La2 Li1 O6 Ru1 (P2_1/c, No. 14), neutral H interstitial, supercell of 40 atoms
functional: PBEsol
remark: not the ground state
net spin magnetisation per cell: 11 Bohr magnetons
highest spin moment of any atom: 1.511 Bohr magnetons

O9 Pb3 Ti1 Zr2 (Cm, No. 8), Bi-on-Pb substitution (7-fold site), 1/9 substitution
functional: PBEsol
remark: doubtful: the moment doesn't fit the electron count, so bands are partly filled on this k-mesh
net spin magnetisation per cell: 0.667 Bohr magnetons
highest spin moment of any atom: 0.119 Bohr magnetons

Ba2 Mn1 O6 W1 (I4/mmm, No. 139), Ta-on-W substitution, 1/4 substitution
functional: PBEsol
remark: not the ground state
net spin magnetisation per cell: 19 Bohr magnetons
highest spin moment of any atom: 3.981 Bohr magnetons

Cs3 P1 S3 (R3m, No. 160), neutral Li interstitial, supercell of 56 atoms
functional: r2SCAN+D4
net spin magnetisation per cell: 1 Bohr magnetons
highest spin moment of any atom: 0.312 Bohr magnetons